First-principles data

Formula, Space group, Case, measured, Functional, Result
(10-10) wurtzite aluminum nitride surface, -, 8.1 Å film, "AlN (wurtzite, P63mc): electron affinity 1.9 eV (298 K)", HSE06@PBE, E_vac − E_CBM 2.77 eV
cubic InTa, Pm-3m, -, -, PBE, density ρ 12.47 g/cm3; average nearest-neighbor distance 2.947 angstrom; mean separation ⟨d⟩ between tantalum and its 8 closest neighbors 2.947 angstrom; mean separation ⟨d⟩ between indium and its 8 closest neighbors 2.947 angstrom